Computed values

* HfO2:Sr (Pca2₁, 6.25% cation-site substitution, 3.12% of O sites vacant for charge balance), uniform switching with polar-spacer interchange, (001) film, ε_biax = 0%, one quasirandom Hf30Sr2O62 cell: HSE06 on r2SCAN+rVV10 geometries calculated bandgap (at the transition state) 5.63 eV
* gas-phase reaction CuCp → Cu + Cp: CCSD(T)//PBE0-D3(BJ) (remark: not checked against measurements; the program warned about an electronic state) ΔH_diss(298 K) of the bond 259.6 kJ/mol
* tellurium-doped In2O3 (Ia-3) containing 9.5×10²⁰ cm⁻³ of substitutional Te_In (3.12% of that sublattice), periodically repeated neutral dopants, site with 6 O neighbors and point symmetry 3, r2SCAN lattice constants of the pristine host, no SOC: r2SCAN (remark: not checked against measurements; another form is close in energy, and other methods may prefer it) impurity potential seen by electrons 1.21 eV from EC at a crystal momentum transfer of 0.62 Å⁻¹ (rms matrix element × V_cell) 170 eV Å³
* aqueous Sn–N bond cleavage by H2O2 (O–O bond intact) in the SnF3-NHSn(OH)3 cluster model of an oxidized tin nitride surface, 3 additional explicit water molecules, 1 M etchant, pathway in which the metal first binds the incoming group: PBE0-D3(BJ)/SMD//B3LYP-D4 (remark: this method missed its lab check; the change with temperature is unreliable; the metal has fewer neighbors than in many solids, so may react far more easily than its film; the metal may hold too few waters; ωB97M-V's barriers on metals are below measured ones; forms with a further bridge, which can be much lower, were left out) log10 of the per-bond transition state theory rate in s⁻¹ at 80 °C in 1 M etchant 0.4
* pair of identically oriented GaSe monolayers stacked as AbbA BccB, under 2 GPa of vertical compressive stress, atomic planes lettered upward, capitals mark anions: LDA (remark: not checked against measurements) van der Waals gap (distance between facing atomic planes) 2.827 Å, electrostatic potential of the top vacuum region relative to the bottom one -49.4 mV, rigid-layer shear mode frequency 21.0 cm-1, rigid-layer breathing mode frequency 37.6 cm-1, V_top − V_bottom (mean electrostatic potential at each layer's atoms) -52.0 mV
* CH2CHCH2O* + O* → CH2CHCHO* + OH* on Ni(111): rev-vdW-DF2 r(C···H) of the scissile bond in the transition structure 1.37 Å, r(H···O) of the newly forming bond in the transition structure 1.28 Å, rigid-slab imaginary frequency at the first-order saddle point, given as a positive number 1537 cm-1, total net Bader charge of the adsorbed species in the TS geometry -1.30 e, zero-point energy correction to the forward activation energy -0.20 eV
* monoclinic ZrO2 (P21/c), Ag dopant on a Zr site, charge 0, spin 1/2, about C1 symmetry, nucleus: Ag with 4 O at 1.94 to 2.01 Å, part of the defect, 3.02 Å from the atom with the most spin: HSE06 (remark: transition-metal guests' couplings missed their lab check; a lower, rearranged state exists) smallest-magnitude principal value of the ¹⁰⁷Ag hyperfine tensor 1.43 MHz, intermediate-magnitude principal value of the ¹⁰⁷Ag hyperfine tensor 2.62 MHz, largest-magnitude principal value of A(¹⁰⁷Ag) 2.90 MHz, core-polarisation contribution to A_iso(Ag-107) 0.19 MHz
* OH/NH-terminated β-Si3N4(0001) with 6.0 OH nm⁻² and 6.0 NH nm⁻², surface N atom (bonded to 2 H and 2 Si; donating 2 H bonds to O; 1.3 Å below the adsorbate-free surface's top heavy atom) beside intact adsorbed BCl3, adsorption density 0.67 nm⁻²: r2SCAN on r2SCAN+rVV10 geometries (remark: the surface is metastable, as it has a lower form; a bond of the surface opens) Bader atomic charge q(N) in the electronic ground state -1.82 e, Bader atomic charge q(N) in the core-hole final state, hole charge counted -1.57 e